DFT results

Task: estimate the rev-vdW-DF2//r2SCAN+rVV10 result for the reaction [C2F3O2]* + MoCl5 → Cl* + [C2F3O2]MoCl4 at a full inhibitor layer of CF3COOH (bound by CF3COOH + OH* → C2O2F3* + H2O; 3.4 per nm²) on amorphous SiO2 with 4.1 OH per nm² (1.45 nm² cell) (remark: not checked against measurements; one patch of a glass that a learned potential made; the slab has a lower form).
Answer: transition-state energy relative to the separated reactants 1.28 eV, reaction barrier from the adsorbed state 1.76 eV, reaction energy from the separated reactants to the adsorbed products 0.12 eV and energy of the separated products relative to the separated reactants 0.17 eV

Q: What does rev-vdW-DF2//r2SCAN+rVV10 give for the reaction Mo(NtBu)2(NMe2)2 → Mo(NtBu)2(NMe2)* + NMe2* (Mo(NtBu)2(NMe2)2 = bis(tert-butylimido)bis(dimethylamido)molybdenum) at a full inhibitor layer of aniline (bound by aniline → C6H6N* + ½ H2; 2.0 per nm²) on bare tungsten(110) (supercell area of 1.48 nm²) (remark: not checked against measurements; an unconfirmed saddle)?
A: The transition-state energy relative to the separated reactants is 0.32 eV, the reaction barrier from the adsorbed state is 1.27 eV and the ΔE_TS, inhibited minus uninhibited surface, each at its best site is 5.07 eV.

Task: estimate the rev-vdW-DF2//r2SCAN+rVV10 result for the reaction MoO2Cl2 → MoOCl2* + O* at a full inhibitor layer of 3-hexyne (bound by hexyne → C6H9* + ½ H2; 3.2 per nm²), less one molecule per cell, on bare Ru(0001) (1.57 nm² cell) (remark: not checked against measurements; from a constrained structure, not a true saddle).
Answer: transition-state energy relative to the separated reactants -0.81 eV and ΔE_TS, inhibited minus uninhibited surface, each at its best site 1.71 eV

Task: estimate the r2SCAN+rVV10 result for the reaction N-H* + MoCl5 → N-MoCl4* + HCl at a full inhibitor layer of benzenethiol (bound by PhSH + NH2* → C6H5S* + NH3; 3.4 per nm²), less one molecule per cell, on amorphous Si3N4 with 4.3×10¹⁴ cm⁻² NH2 and 4.3×10¹⁴ cm⁻² NH (supercell area of 1.16 nm²) (remark: not checked against measurements; from a constrained structure, not a true saddle; its edge-sharing tetrahedra may be unusually reactive; one patch of a glass that a learned potential made; the slab has a lower form).
Answer: transition-state energy relative to the separated reactants -0.83 eV, reaction barrier from the adsorbed state 0.44 eV and ΔE_TS, inhibited minus uninhibited surface, each at its best site 0.16 eV